{"formula": "silicon aluminum germanium oxide glass (Al/(Si+Al+Ge) = 0.4, Ge/(Si+Al+Ge) = 0.1)", "xc": "r2SCAN+rVV10", "remark": "a learned potential made the glass", "Cahill-Pohl minimum thermal conductivity at 300 K [W/(m K)]": 1.1, "Cahill-Pohl minimum thermal conductivity at high temperature [W/(m K)]": 1.3, "longitudinal speed of sound [km/s]": 6.19, "transverse speed of sound [km/s]": 3.58}